Simulation summary

Formula; Symmetry; Theory; Shortest center-to-vertex distance in the Au coordination polyhedron [Å]; Distance from gold to the furthest atom in its first coordination sphere [Å]
CoPdAu₂Sn₄; C2/m; DFT (r2SCAN); 2.671; 2.930
Ni₁₀HgAu; C2/m; DFT-PBEsol; 2.553; 2.602